First-principles data

crystal, space group, theory, result
MgTi2Si4O12, P1, r2SCAN+U, ratio of bulk modulus to shear modulus 2.08; longitudinal wave speed cL 8.03 km s⁻¹; sound velocity vT (shear mode) 4.34 km s⁻¹; average speed of sound 4.85 km s⁻¹; Debye temperature θD 643 K; lower limit of lattice thermal conductivity 1.8 W/m·K
Sr2Pt2Cd, Immm, r²SCAN, DOS(EF) (with SOC) 0.45 per eV per atom